1. Li2Cu4S3 (space group C2/m): HSE06 computed minimum vertical gap between the valence and conduction bands 0.96 eV